crystal & symmetry & case & method & result \\
\hline
LuS$_{2}$Tl & R$\bar{3}$m & - & r2SCAN meta-GGA & ε$_{∞}$ 6.84 \\
As$_{2}$Au$_{3}$Rb$_{3}$ & R$\bar{3}$m & - & r2SCAN meta-GGA & cell volume per atom 30.4 Å³ per atom \\
C$_{2}$ILa$_{2}$ & P3$_{1}$21 & - & r²SCAN, from the Fermi surface & ⟨ω$_{p}$⟩ 3.48 eV \\
Ca2Mg12Sn7 & P-6 & temperature: 300, mass of: Ca, mass: 173.0 & Boltzmann equation in PET-MAD, on a structure that the potential relaxed and DFT didn't, with Ca's mass set to 173 & wave-like tunneling fraction of κ$_{L}$ at room temperature from the Boltzmann transport equation with a machine learning potential and one element's atomic mass altered 24 %; 4ph share of the total scattering rate of heat-carrying phonons at room temperature (phonon BTE with an ML potential, mass substitution on one element) 8 %; Λ$_{50}$ at room temperature (phonon BTE, MLIP, mass of one element changed) 10.4 nm; a-axis lattice thermal conductivity at room temperature (BTE, machine-learned potential, atomic mass of one element modified) 0.54 W/(m·K); BTE-calculated LTC along the b axis at room temperature using a machine-learned force field with one element assigned a different mass 0.54 W/(m·K); c-axis κ$_{L}$ at room temperature (MLIP, phonon BTE, one element's mass modified) 1.03 W/(m·K) \\
CaPt$_{2}$Si$_{2}$ & I4/mmm & - & r2SCAN meta-GGA & cell volume per atom 17.4 Å³ per atom \\
HP-LaPdSn & - & - & phonons alone in PBEsol, at 300 K & electron mean free path λ (300 K) 11.9 nm \\
Be$_{2}$Pt$_{2}$Si & P3m1 & - & r2SCAN meta-GGA & cell volume per atom 13.2 Å³ per atom \\
BBe$_{2}$O$_{16}$P$_{5}$ & P2 & - & r²SCAN+rVV10 & E$_{form}$ -2.50 eV atom⁻¹ \\
CrB-type GeY & - & - & r2SCAN meta-GGA & lowest Γ-point optical vibrational wavenumber 111 1/cm; highest Γ-point phonon frequency without LO–TO splitting 208 1/cm \\
Pd3Pb2S2 & R-3m & - & DFT (PBEsol) & electrical resistivity at 300 K 88.1 uOhm cm \\
niobium(IV) oxide & Pbcn & wavelength: 633, thickness: 200 & PBEsol, from the optical spectrum & ħω_p (Drude) 2.96 eV \\
AuC$_{4}$Rb & Pmma & - & r²SCAN+rVV10 & cell volume per atom 17.7 Å³ per atom \\